Simulation summary

ZnMe2 adsorbed on bare Ir(111), coverage 0.98 per nm², reacted: split into ZnCH3 (on Ir) and CH3 (on Ir), 1 Zn-C bond opened | rev-vdW-DF2 | shortest C(adsorbate)-Ir(surface) bond length: 2.12 Å